DFT results

Within r2SCAN+rVV10, the band of the O-H stretch of weakly hydrogen-bonded OH bonded to Hf and Si (one mode per cell) at the reacting site after the step Ga-O-H* + HfCl4 → Ga-O-HfCl3* + HCl (earlier: GaMe3 binds at O-H and loses Me as CH4, then H2O replaces the grafted group's Me with OH, releasing CH4 (twice)) on OH-terminated α-cristobalite SiO2(101) with 4.9 single Si-OH groups per nm² (simulation cell of 1.6 nm²) (remark: not checked against measurements; the product may have lower forms) is found to have an IR intensity per cell with the field normal to the surface of 16 km/mol.
The band of the wag of AsH2 bonded to Si (one mode per cell) at the reacting site after the step AsH3(g) → AsH2* + H* (at two bonded surface atoms (bare Si and bare Si)) on otherwise H-passivated (110) surface of Si (simulation cell of 1.3 nm²) was studied in r2SCAN+rVV10 (remark: not checked against measurements; the product may have lower forms), where its IR intensity per cell with the field normal to the surface equals 3.3 km/mol.
The band of the skeletal bend at N bonded to two C and two Ru (mixed with the antisymmetric Ru-N stretch of N bonded to two C and two Ru; the 2nd highest in wavenumber of 3 such; one mode per cell) at the reacting site before the step NMe2* → NMe* + CH3* (earlier: NMe2 is adsorbed alone) on uncovered (0001) face of ruthenium (simulation cell of 1.0 nm²) was studied in PBEsol (remark: not checked against measurements), where its IR intensity per cell with the field normal to the surface equals 0.0 km/mol.
The band of the C-C stretch of CH bonded to two C (mixed with the bend of CH bonded to two C; the highest in wavenumber of 3 such; 2 modes per cell) at the reacting site after the step N-H* + SiPh(OMe)3 → N-SiPh(OMe)2* + MeOH on (0001)-oriented β-Si3N4 with 6.0 NH2 and 6.0 NH surface species per nm² (simulation cell of 1.5 nm²) was studied in rev-vdW-DF2 (remark: not checked against measurements; the product may have lower forms), where its IR intensity per cell with the field normal to the surface equals 0.2 km/mol.
The band of the symmetric Si-O stretch of O bonded to Ga and Si (mixed with the Ga-O stretch of O bonded to Ga and Si; one mode per cell) at the reacting site after the step O-H* + O-SiH2(NEt2)* → (O)2SiH2* + HNEt2 (earlier: SiH2(NEt2)2 binds at O-H and loses NEt2 as HNEt2) on a-InGaZnO4 (6.9 OH/nm²) (simulation cell of 1.2 nm²) was studied in rev-vdW-DF2 (remark: not checked against measurements; one small patch, and a learned potential made the glass; the product may have lower forms), where its IR intensity per cell with the field normal to the surface equals 94 km/mol.
Within r2SCAN+rVV10, the band of the O-H stretch of weakly hydrogen-bonded OH bonded to two La (mixed with the O-H stretch of OH bonded to three La; one mode per cell) on hydroxylated hexagonal La2O3(0001), with 10.0 OH per nm² (1.2 nm² cell) (remark: not checked against measurements; one of several forms of this termination) is found to have an IR intensity per cell with the field normal to the surface of 1.4 km/mol.
Within PBEsol, the band of the rock of CH3 bonded to N (the highest in wavenumber of 4 such; one mode per cell) at the reacting site before the step NMe2* + H* → HNMe2 (earlier: HNMe2 dissociates at a bond to H) on uncovered (110) face of molybdenum (simulation cell of 1.1 nm²) (remark: not checked against measurements) is found to have an IR intensity per cell with the field normal to the surface of 5.9 km/mol.
Within PBEsol, the band of the antisymmetric C-H stretch of CH3 bonded to Si (6 modes per cell) at the reacting site before the step O-SiMe3* + Al2Me6 → O-Al2Me5* + SiMe4 (earlier: SiMe3(NMe2) binds at O-H and loses NMe2 as HNMe2) on hydroxylated α-Al2O3(0001) surface with 15.3 bridging OH groups per nm² (simulation cell of 1.4 nm²) (remark: not checked against measurements; rough, from few k-points) is found to have a total in-plane IR intensity per cell (both components added) of 54 km/mol.
Within rev-vdW-DF2, the band of the bend of OH bonded to Ge (mixed with the antisymmetric N-C stretch of CH3 bonded to N; rock of CH3 bonded to N; one mode per cell) at the reacting site after the step O-H* + Hf(NMe2)4 → O-Hf(NMe2)3* + HNMe2 on OH/H-terminated Ge(100)-(2×1) (one of each per dimer, all OH on the same side of the dimer row) (simulation cell of 1.3 nm²) (remark: not checked against measurements; the product may have lower forms) is found to have an IR intensity per cell with the field normal to the surface of 18 km/mol.
The band of the bend of OH bonded to two Hf and Mo (the lower in wavenumber of 2 such; one mode per cell) at the reacting site after the step O-H* + MoO2Cl2 → O-MoO2Cl* + HCl on hydroxylated monoclinic HfO2(001), with 7.6 bridging OH per nm² (1.1 nm² cell) was studied in r2SCAN+rVV10 (remark: not checked against measurements; the product may have lower forms; less sure, as it couples to atoms that were held), where its IR intensity per cell with the field normal to the surface equals 11 km/mol.